Simulation summary

[r²SCAN+rVV10] AlSiTe [R3̄m]: density = 3.73 g/cm³, energy above competing phases = 0 meV/atom, cohesive energy = 3.98 eV/atom
[a learned potential, on slabs that it relaxed and DFT didn't] silver zinc gallium telluride AgZnGaTe₃ [I4̄2d]: mean surface energy of the equilibrium shape, from slabs that a learned potential relaxed and DFT didn't = 0.44 J/m², share of the equilibrium shape on its main form of face, from slabs that a learned potential relaxed and DFT didn't = 44 %, flatness of the equilibrium shape, from slabs that a learned potential relaxed and DFT didn't = 1, elongation of the equilibrium shape, from slabs that a learned potential relaxed and DFT didn't = 1.08, sphericity of the equilibrium shape, from slabs that a learned potential relaxed and DFT didn't = 0.92
[r²SCANh] Ti₃Ca₂₄GeO₃₂ [Pm3̄m]: volume = 14 Å³ per atom
[r²SCAN+rVV10] barium copper antimonide BaCuSb₂ [Cmcm], (131) surface: surface energy = 0.5 J/m²
[r²SCAN+rVV10] tetragonal LaC2 [I4/mmm]: density = 5.32 g/cm³, energy above competing phases = -17 meV/atom, cohesive energy = 6.88 eV/atom, states at Fermi level = 0.33 per eV per atom [experimental value: density = 5.29 g/cm³ (tetragonal, 298 K)]
[r²SCAN+rVV10] intermetallic Ce₅Sn₃(211) slab [I4/mcm]: work function = 2.7 eV
[the study of adsorption in HSE06+D4 (starting from r²SCAN's structures)] MgRu2Si [Fm-3m], (110) surface: adsorption energy of CO by HSE06+D4 = -2.825 eV
[r²SCAN+rVV10] Cd2Ge2As3N [C2]: elongation of the equilibrium shape = 1.01, flatness of the equilibrium shape = 1.121, share of the equilibrium shape on its main form of face = 24 %, mean surface energy of the equilibrium shape = 0.81 J/m², formation energy of a 5 nm particle = 0.088 eV per atom, sphericity of the equilibrium shape = 0.95
[DFT-HSE06] RuRb₂ONI₅ [Pnma]: calculated band gap = 2.2 eV
[DFT-r2SCAN] tungsten nitride W₅N₆ [P6₃/mcm], (112̄0) surface: work function = 5.1 eV
[DFT-r2SCAN] Th3Tl5 [Cmcm]: energy of formation = -0.3 eV per atom
[DFT-r2SCAN] potassium lutetium oxide KLuO₂ [R3̄m]: density = 6.72 g/cm³, energy above competing phases = -166 meV/atom, cohesive energy = 5.73 eV/atom
[DFT-r2SCAN] ordered Mg₀.₄Cd₀.₂Zn₀.₄S [I4̄m2]: energy of formation = -1.2 eV per atom
[DFT-r2SCAN] TiSn7O16 [Immm]: electronic permittivity by r2SCAN = 4.37
[DD-RSH-CAM with spin-orbit coupling] PbBe₂GeP₄ [I4̄]: calculated band gap = 0.7 eV
[DFT-r2SCAN] strontium magnesium silicide SrMg₆Si₂ [P4/mmm]: calculated band gap = 0.0 eV